Formula & Symmetry & System & Method & Remark & Result \\
\hline
NbWTe4 & Pmn21 & - & DFT-PBE & - & volume 27.6 Å³/atom \\
Li1 N3 Na2 O6 & Imm2, no. 44 & - & r2SCAN+rVV10 & - & calculated E$_{g}$ 2.56 eV \\
AlN (aluminum nitride) & - & free-standing 2D crystal & rSCAN & - & CBM depth below vacuum 2.19 eV \\
BiSbTe3 & - & sheet & DFT-PBEsol & - & calculated widest DOS gap near the Fermi level E$_{F}$ 0.775 eV; calculated E$_{LUMO}$ − E$_{HOMO}$ 0.775 eV \\
MoNiSi & F-43m & (110) surface, 4.0 Å film & DFT-PBE & - & magnetic moment per atom 0.00 μB/atom \\
(0001)-oriented hexagonal vanadium disilicide surface & - & t$_{film}$ = 10.6 Å & DFT-r2SCAN & doubtful: it includes the strain energy of another functional's geometry & surface energy γ 2.10 J m-2 \\
Li2 Se4 Sn1 Zn1 & I-4, no. 82 & Fe dopant on a Zn site (FeZn), 1-in-4 replacement & DFT (LDA) & - & total spin magnetic moment of the cell 4 μB; highest spin magnetic moment among all atomic sites 3.269 μB \\
(110)-oriented Al1 Co1 Fe2 surface & P4/mmm, no. 123 & t$_{film}$ = 7.7 Å & DFT-PBEsol & - & electronic density of states near the Fermi level (within about 0.2 eV) 1.045 states/eV per atom; spin polarisation in the vicinity of the Fermi level -58.42 %; highest spin magnetic moment among all atomic sites 2.411 μB \\
Al3 Cr1 O6 & R3, no. 146 & Si dopant on an Al site (SiAl) (site 2 of 3), 1-in-12 replacement & DFT-PBE & - & unit-cell parameter a 4.877 Å; unit-cell edge length c 13.23 Å; average distance from the dopant site to its 6 nearest neighbors 1.837 Å; relative change in volume per atom 0.261 % \\
(100)-oriented La1 Ni2 P2 surface & I4/mmm, no. 139 & t$_{film}$ = 4.0 Å & PET-OMat-S (machine-learned potential) & - & surface energy γ 1.18 J m-2 \\
NbP (niobium phosphide) & I4$_{1}$md, no. 109 & (110) surface plane, t$_{film}$ = 3.5 Å & DFT-r2SCAN & - & surface energy γ 2.18 J m-2 \\
C1 Ge1 Si1 Sn1 & P3m1, no. 156 & neutral Sn interstitial (Sn$_\text{i}$), 36-atom supercell, elemental reference states & DFT-PBE & - & E$_{f}$ 4.43 eV \\
Ba1 O12 Sb4 Sr1 & P2/m, no. 10 & - & DFT-PBE & - & unit-cell parameter a 5.374 Å; cell length b 9.311 Å; unit-cell edge length c 5.676 Å \\
LiTi2O4 & Imm2 & (010) surface, 10.0 Å film & r2SCAN+D3(BJ) & doubtful & electronic density of states near the Fermi level (within about 0.2 eV) 0.100 states/eV per atom \\
α-Sn & Fd-3m & (001) surface, 13.1 Å film, hydrogen-capped & DFT-PBEsol & - & VBM depth below vacuum 4.64 eV \\
As4 Hg3 Na4 Zn1 & I-42m, no. 121 & - & DFT-r2SCAN & - & E$_{form}$ -0.32 eV/atom \\